DFT results

According to r2SCAN on HSE06 geometries, a complex of a substitutional B impurity at the Si site and a substitutional Al impurity at the Si site in 4H-CSi (4H polytype, charge -1, spin 1/2, on the hexagonal site of Si and the quasi-cubic site of Si, about Cs symmetry, nucleus: Al with 4 C at 1.97 to 2.02 Å, part of the defect, 3.13 Å from the atom with the most spin) (remark: the isotropic part lacks core polarization) has an isotropic hyperfine parameter a for ²⁷Al of 3.77 MHz and a ²⁷Al anisotropic hyperfine constant b (A∥ = a + 2b) of 1.80 MHz.

According to HSE06 on r2SCAN+rVV10 geometries, the polar Pca2₁ phase of Hf0.5Zr0.5O2 with 6.25 cat.% Er and compensating vacancies on 1.56% of O sites (clamped to the polar phase's (111) plane at +2% biaxial strain, in its own lowest orientation, one quasi-random Hf15Zr15Er2O63 cell) (remark: not checked against measurements; 4f levels left out) has a calculated energy band gap (counting any defect levels) of 4.95 eV.